## gaseous Ge(NH2)4⁺, doublet, cation of: tetraaminogermane
ωB97X-D3(BJ) results
zero-point energy correction: 2.783 eV

## gaseous TiFCl2⁻, triplet, anion of: dichlorofluorotitanium
ωB97X-D3(BJ) results
zero-point energy correction: 0.096 eV

## gaseous GeH(OH)2⁺, singlet, cation of: hydridodihydroxogermanium
ωB97X-D3(BJ) results
zero-point energy correction: 0.977 eV
minimum harmonic frequency ω_min: 237 1/cm
ω_max (harmonic): 3814 1/cm

## gaseous OsCl⁻, quintet, anion of: osmium monochloride
ωB97X-D3(BJ) results
zero-point energy correction: 0.016 eV
harmonic wavenumber (ωe): 260 1/cm

## gaseous MoCl2⁻, sextet, anion of: molybdenum dichloride
ωB97X-D3(BJ) results
zero-point energy correction: 0.045 eV

## gaseous [(GaF3)2]⁻, doublet, rearranged, anion of: gallium trifluoride dimer
ωB97X-D3(BJ) results
zero-point energy correction: 0.341 eV
minimum harmonic frequency ω_min: 12 1/cm
ω_max (harmonic): 669 1/cm

## gaseous C6H5F⁺, doublet, cation of: fluorobenzene
ωB97X-D3(BJ) results
zero-point energy correction: 2.511 eV

## gaseous PH(SiH3)⁺, singlet, rearranged, cation of: hydrido(silyl)phosphorus
ωB97X-D3(BJ) results
zero-point energy correction: 0.920 eV
minimum harmonic frequency ω_min: 345 1/cm
ω_max (harmonic): 2496 1/cm

## gaseous WCl5⁺, singlet, cation of: tungsten pentachloride
ωB97X-D3(BJ) results
zero-point energy correction: 0.204 eV
minimum harmonic frequency ω_min: 59 1/cm
ω_max (harmonic): 474 1/cm

## gaseous SnF4(thf), name: tetrafluoro(tetrahydrofuran)tin
ωB97X-D3(BJ) results
zero-point energy correction: 3.504 eV

## gaseous Te(OH)(OiPr), name: hydroxo(isopropoxo)tellurium
ωB97X-D3(BJ) results
zero-point energy correction: 3.064 eV

## gaseous TaCl3Br⁻, triplet, anion of: bromotrichlorotantalum
ωB97X-D3(BJ) results
remark: a ground state's spin is unsure
zero-point energy correction: 0.095 eV
minimum harmonic frequency ω_min: 23 1/cm
ω_max (harmonic): 341 1/cm

## gaseous InMeI, name: iodo(methyl)indium
ωB97X-D3(BJ) results
zero-point energy correction: 0.969 eV
minimum harmonic frequency ω_min: 70 1/cm
ω_max (harmonic): 3194 1/cm

## gaseous (SiH3)2O⁺, doublet, cation of: disiloxane
ωB97X-D3(BJ) results
zero-point energy correction: 1.390 eV

## gaseous CHClBr2, name: dibromochloromethane
ωB97X-D3(BJ) results
zero-point energy correction: 0.524 eV
minimum harmonic frequency ω_min: 172 1/cm
ω_max (harmonic): 3215 1/cm

## gaseous Se(NCO)2⁺, doublet, cation of: bis(isocyanato)selenium
ωB97X-D3(BJ) results
zero-point energy correction: 0.746 eV
minimum harmonic frequency ω_min: 67 1/cm
ω_max (harmonic): 2382 1/cm

## gaseous FeO2⁺, quartet, rearranged, cation of: iron dioxide
ωB97X-D3(BJ) results
remark: lacks the spin-orbit correction
zero-point energy correction: 0.132 eV

## gaseous SeF4⁻, doublet, anion of: selenium tetrafluoride
ωB97X-D3(BJ) results
zero-point energy correction: 0.183 eV
minimum harmonic frequency ω_min: 120 1/cm
ω_max (harmonic): 544 1/cm

## gaseous cyclohexanone⁺, doublet, cation of: cyclohexanone
ωB97X-D3(BJ) results
zero-point energy correction: 4.078 eV

## gaseous CoOF2⁺, triplet, cation of: difluorooxocobalt
ωB97X-D3(BJ) results
remark: lacks the spin-orbit correction
zero-point energy correction: 0.136 eV

## gaseous Sc(OMe)2⁻, singlet, anion of: dimethoxoscandium
ωB97X-D3(BJ) results
zero-point energy correction: 2.214 eV

## gaseous SbCl2(OEt)⁺, doublet, cation of: dichloro(ethoxo)antimony
ωB97X-D3(BJ) results
remark: the ion is at best metastable
zero-point energy correction: 1.887 eV

## gaseous MoCl5(NH2)⁻, doublet, anion of: amidopentachloromolybdenum
ωB97X-D3(BJ) results
zero-point energy correction: 0.882 eV

## gaseous V(NH2)2⁺, triplet, cation of: diamidovanadium
ωB97X-D3(BJ) results
zero-point energy correction: 1.360 eV
minimum harmonic frequency ω_min: 128 1/cm
ω_max (harmonic): 3607 1/cm

## gaseous HfF(NMe2)⁻, doublet, anion of: (dimethylamido)fluorohafnium
ωB97X-D3(BJ) results
zero-point energy correction: 2.229 eV

## gaseous Zr(OMe)4(CO)⁻, doublet, anion of: carbonyltetramethoxozirconium
ωB97X-D3(BJ) results
zero-point energy correction: 4.651 eV

## gaseous RuO(OH)⁺, singlet, cation of: hydroxooxoruthenium
ωB97X-D3(BJ) results
zero-point energy correction: 0.450 eV

## gaseous W(NtBu)2(NMe2)⁻, singlet, anion of: bis(tert-butylimido)(dimethylamido)tungsten
ωB97X-D3(BJ) results
zero-point energy correction: 9.100 eV

## gaseous Fe(CO)3(N2)⁻, doublet, anion of: tricarbonyl(dinitrogen)iron
ωB97X-D3(BJ) results
zero-point energy correction: 0.880 eV

## gaseous Ge(OH)2, name: dihydroxogermanium
ωB97X-D3(BJ) results
zero-point energy correction: 0.747 eV
minimum harmonic frequency ω_min: 267 1/cm
ω_max (harmonic): 3895 1/cm

## gaseous Ru(PhEt), name: (ethylbenzene)ruthenium
ωB97X-D3(BJ) results
zero-point energy correction: 4.356 eV

## gaseous SiMe2(NCO)⁺, singlet, cation of: (isocyanato)dimethylsilicon
ωB97X-D3(BJ) results
zero-point energy correction: 2.392 eV